Computed values

GAM gives cubic indium disilicate (No. 227) (-1% biaxial strain in the (001) plane) (remark: doubtful) a hole mass (harmonic mean over directions) of 1.745 m_e.
DSH predicts that NaO2Br (C2/c) (on the lattice of NaO2Cl) has a calculated smallest direct gap of 4.800 eV.
SevenNet-l3i5 (machine-learned potential) gives rhombohedral Pd2NiSi4 (No. 166) an elastic constant C44 of 32.05 GPa, a Poisson's ratio (Hill average) of 0.421, a longitudinal speed of sound in a polycrystal of 4.948 km/s, a transverse speed of sound in a polycrystal of 1.828 km/s and an elastic Debye temperature of 251.3 K.
DFT-HSE06 predicts that trigonal V4ZrS10 (No. 164) (remark: doubtful: it includes the strain energy of another functional's geometry) has a formation energy of -1.07 eV per atom.
DFT (LDA) predicts that cubic TiTaMn4 (No. 216) has a net magnetic moment of 0.32 μB per atom.
rev-vdW-DF2 predicts that WTi2S2Se4 (P3m1) has a volume of 21.0 Å³ per atom.
DFT-r2SCAN predicts that rhombohedral ordered Ge0.1875Si0.8125 (No. 160) (on the lattice of Sn3Si13) has a calculated band gap of 0.86 eV.
DFT-r2SCAN predicts that cubic RhBiSe (No. 198) (+3% biaxial strain in the (111) plane) has an energy relative to the unstrained cell of 20.93 meV/atom and a mean in-plane stress, positive in tension of 5.085 GPa.